With rev-vdW-DF2, we obtain for ordered Mo₀.₅W₀.₅O₃ (P4mm, tetragonal) (ε_[110] = -1.6%, uniaxial) a calculated smallest valence-to-conduction band gap at the same k-point of 0.189 eV.
With DFT (PBEsol), we obtain for IrNi₇ (Fm3̄m, cubic) (ε_[001] = +3%, uniaxial) (remark: doubtful) a net spin moment of 0.51 Bohr magnetons per atom.
Calculations on CoPd (Pmma, orthorhombic) with rMS-RPBEl yield a net spin moment of 1.16 Bohr magnetons per atom. As measured, CoPd (Fm-3m) has a saturation moment per atom of 1.16 μB (extrapolated to 0 K and infinite field, magnetic induction).
Calculations on Ba₂Au₂Zn (C2/m, monoclinic) (ε_biax = +1.6% in the (001) plane) with r²SCAN+SOC yield a DOS within ~0.2 eV of EF of 0.668 states/eV per atom.